## orthorhombic SnNa2Br4 in #65, neutral bromine vacancy (4-fold site), 28 atoms/cell
optB86b-vdW results
calculated largest energy gap near the Fermi level: 1.587 eV
calculated energy separation between the highest filled and lowest empty states: 0.263 eV

## Cu3Au-type Ir3Ti, silver substitutional on titanium, 1/8 substitution
AM05 results
remark: doubtful: it includes the strain energy of another functional's geometry
substitution energy E_sub: 4.9 eV

## monoclinic InTl3Cu4Te8 in #5
r2SCAN meta-GGA results
remark: doubtful: it includes the strain energy of another functional's geometry
heat of formation: -0.2 eV/atom

## orthorhombic NiPdCo3 in #63
DFT-LDA results
magnetization M: 1.2 μB/atom

## ScZrRuIn in P4mm, Hf substituting for Sc, 1 in 8
r2SCAN meta-GGA results
substitution energy E_sub: 0.5 eV

## KEuPdO3 in C2/m, Pb substituting for Eu, 1 in 6
r2SCAN meta-GGA results
calculated largest energy gap near the Fermi level: 0.334 eV
calculated energy separation between the highest filled and lowest empty states: 0.000 eV

## orthorhombic Ga2PtLa in #63, (100) surface plane, d_slab = 8.7 Å
r2SCAN meta-GGA results
electron work function: 3.6 eV

## CoCu3Ni in Cm
GGA-PBEsol results
remark: doubtful: two programs disagree under PBEsol
DOS near EF (about ±0.4 eV): 0.968 states/eV per atom

## monoclinic Au6Pd3Mn2 in #12
PBEsol+DMFT results
largest paramagnetic-state d-shell local moment at long times: 3.973 μB
largest instantaneous d-shell magnetic moment: 4.055 μB

## bcc vanadium, (111) surface plane, d_slab = 3.4 Å
r2SCAN+D3(BJ) results
surface formation energy: 3.2 J/m2
experimental value: V (bcc, Im-3m): mean surface energy = 2.5 J/m²

## rhombohedral Sn7In6 in #166, (0001) surface plane, d_slab = 10.1 Å
GGA-PBEsol results
DOS near EF (about ±0.2 eV): 0.537 states/eV per atom

## tetragonal Al4Ga3Ba2Ge in #115
HSE03 results
DOS near EF (about ±0.4 eV): 0.230 states/eV per atom

## trigonal HgAs2 in #164, (10-11) surface plane, d_slab = 5.6 Å
HSE06 hybrid DFT results
remark: doubtful: it includes the strain energy of another functional's geometry
surface formation energy: 0.2 J/m2

## monoclinic Ir3Se2Te4 in #12
BLYP results
remark: doubtful: it includes the strain energy of another functional's geometry
heat of formation: -0.1 eV/atom

## Li9SiGe2 in Immm
optPBE-vdW results
heat of formation: -0.3 eV/atom

## trigonal ZnBeTe2 in #156, neutral antisite zinc on the tellurium sublattice (next to 1 Be and 3 Zn), 36 atoms per supercell, pure elements as reference
PET-MAD-S 1.6 (machine-learned potential) results
formation energy E_f: 3.6 eV

## trigonal Ga3ZnY2 in #156, neutral gallium vacancy (site 1 of 3), 24 atoms/cell
HISS results
DOS near EF (about ±0.4 eV): 0.365 states/eV per atom

## monoclinic Hg6SeTe5 in #3
vdW-DF3-opt1 results
calculated largest energy gap near the Fermi level: 0.706 eV
calculated energy separation between the highest filled and lowest empty states: 0.706 eV

## Pt2CoNiAl6 in Pm
DFT-LDA results
remark: doubtful: it includes the strain energy of another functional's geometry
ΔH_mix relative to PtNiAl3 (P21/m) and PtCoAl3 (P21/m): -5.364 meV per atom

## tetragonal In3Zr in #139, (100) surface plane, d_slab = 8.4 Å
DFT-LDA results
calculated band gap: 0.0 eV

## trigonal Al3N2As in #156, neutral nitrogen vacancy (site 3 of 4), 36 atoms per supercell, pure elements as reference
PET-MAD-S 1.6 (machine-learned potential) results
formation energy E_f: 5.3 eV

## orthorhombic ordered CdS0.6Se0.4 in #44
HSE06 hybrid DFT results
calculated direct band gap: 1.673 eV

## CrGaSe3 in P21/m, sheet, 1 layer
r2SCAN meta-GGA results
conduction band minimum below the vacuum level: 4.7 eV

## tetragonal Al3CuAg in #107, (110) surface plane, d_slab = 11.9 Å
DFT-LDA results
remark: doubtful
DOS near EF (about ±0.2 eV): 0.500 states/eV per atom